MoCl5 adsorbed on Si(100)-(2×1), with one NH2 and one H on each dimer, and every NH2 on the same side of the row (coverage 0.85 per nm², intact) was studied in r²SCAN+rVV10 (remark: partly dissociated, with a bond stretched by over 18%; a bond of the surface opens), where its deformation energy of the surface equals 1.69 eV, its deformation energy of the adsorbate equals 2.04 eV, its interaction energy of the deformed adsorbate and surface equals -5.53 eV, its nonlocal dispersion term of the adsorption energy equals -0.58 eV, its zero-point energy change on adsorption equals 0.01 eV and its highest harmonic wavenumber of the adsorbate equals 484 cm-1. Within r²SCAN+rVV10, EtCOOH adsorbed on Ru(0001), with a quarter layer of O in hcp hollows (2×2) (coverage 0.99 × 10¹⁴ cm⁻², molecular state) is found to have a deformation energy of the surface of 0.05 eV, a deformation energy of the adsorbate of 0.16 eV, an interaction energy of the deformed adsorbate and surface of -1.69 eV and a nonlocal dispersion term of the adsorption energy of -0.39 eV. Within r²SCAN+rVV10, BiMe3 adsorbed on hydroxylated α-Al2O3(0001), with 15.3 bridging OH per nm² (coverage 0.73 × 10¹⁴ cm⁻², molecular state) is found to have a deformation energy of the surface of 0.01 eV, a deformation energy of the adsorbate of 0.03 eV, an interaction energy of the deformed adsorbate and surface of -0.55 eV and a nonlocal dispersion term of the adsorption energy of -0.32 eV. ZrCl4/aminated m-HfO2(001) (3.8 μ-NH2 and 3.8 μ-OH per nm²) (coverage 0.95 × 10¹⁴ cm⁻², molecular state) was studied in r²SCAN+rVV10 (remark: the surface is metastable, as it has a lower form), where its deformation energy of the surface equals 0.96 eV, its deformation energy of the adsorbate equals 1.37 eV, its interaction energy of the deformed adsorbate and surface equals -4.72 eV, its nonlocal dispersion term of the adsorption energy equals -0.62 eV, its zero-point energy change on adsorption equals 0.03 eV and its highest harmonic wavenumber of the adsorbate equals 422 cm-1. a single nitrogen atom adsorbed on the clean α-MoO3(010) surface (adsorbate loading of 0.77 per nm²) was studied in r²SCAN+rVV10 (remark: at best metastable, as a reacted form is lower in r2SCAN+rVV10; a bond of the surface opens), where its deformation energy of the surface equals 2.24 eV, its interaction energy of the deformed adsorbate and surface equals -4.38 eV, its nonlocal dispersion term of the adsorption energy equals -0.10 eV, its zero-point energy change on adsorption equals 0.10 eV and its highest harmonic wavenumber of the adsorbate equals 1253 cm-1. acetone adsorbed on bare Ge(100), with buckled dimers (p(2×2)) (coverage 0.78 × 10¹⁴ cm⁻², molecular state) was studied in r²SCAN+rVV10, where its deformation energy of the surface equals 0.49 eV, its deformation energy of the adsorbate equals 2.21 eV, its interaction energy of the deformed adsorbate and surface equals -3.76 eV and its nonlocal dispersion term of the adsorption energy equals -0.28 eV. Within r²SCAN+rVV10, NMe3 adsorbed on amorphous SiO2 with 2.1 OSiMe3 and 2.1 OH per nm² (coverage 0.69 × 10¹⁴ cm⁻², molecular state) (remark: one small patch, and a learned potential made the glass; the surface is metastable, as it has a lower form) is found to have a deformation energy of the surface of 0.02 eV, a deformation energy of the adsorbate of 0.00 eV, an interaction energy of the deformed adsorbate and surface of -0.45 eV and a nonlocal dispersion term of the adsorption energy of -0.32 eV. Within r²SCAN+rVV10, TaCl5 on Mo(110) bearing a (2×1) half layer of O at threefold sites (coverage 0.89 × 10¹⁴ cm⁻², molecular state) (remark: at best metastable, as a reacted form is lower in r2SCAN+rVV10) is found to have a deformation energy of the surface of 0.67 eV, a deformation energy of the adsorbate of 2.09 eV, an interaction energy of the deformed adsorbate and surface of -4.89 eV, a nonlocal dispersion term of the adsorption energy of -0.77 eV, a zero-point energy change on adsorption of 0.02 eV and a highest harmonic wavenumber of the adsorbate of 400 cm-1. Within r²SCAN+rVV10, Me2S adsorbed on bare Cu(111) (coverage 1.14 × 10¹⁴ cm⁻², molecular state) is found to have a deformation energy of the surface of 0.06 eV, a deformation energy of the adsorbate of 0.01 eV, an interaction energy of the deformed adsorbate and surface of -1.15 eV and a nonlocal dispersion term of the adsorption energy of -0.36 eV. Within r²SCAN+rVV10, CF4 on clean monoclinic ZrO2(-111) (coverage 0.75 × 10¹⁴ cm⁻², molecular state) is found to have a deformation energy of the surface of 0.01 eV, a deformation energy of the adsorbate of 0.01 eV, an interaction energy of the deformed adsorbate and surface of -0.44 eV, a nonlocal dispersion term of the adsorption energy of -0.23 eV, a zero-point energy change on adsorption of 0.02 eV and a highest harmonic wavenumber of the adsorbate of 1278 cm-1. Within r²SCAN+rVV10, SiMe3Cl adsorbed on bare amorphous InGaZnO4 (coverage 0.86 × 10¹⁴ cm⁻², molecular state) (remark: one small patch, and a learned potential made the glass; at best metastable, as a reacted form is lower in r2SCAN+rVV10) is found to have a deformation energy of the surface of 0.13 eV, a deformation energy of the adsorbate of 0.13 eV, an interaction energy of the deformed adsorbate and surface of -1.45 eV and a nonlocal dispersion term of the adsorption energy of -0.37 eV. Within r²SCAN+rVV10, AlCl3 on clean Ag(111) (coverage 0.87 × 10¹⁴ cm⁻², molecular state) is found to have a deformation energy of the surface of 0.01 eV, a deformation energy of the adsorbate of 0.81 eV, an interaction energy of the deformed adsorbate and surface of -2.19 eV, a nonlocal dispersion term of the adsorption energy of -0.46 eV, a zero-point energy change on adsorption of 0.00 eV and a highest harmonic wavenumber of the adsorbate of 488 cm-1.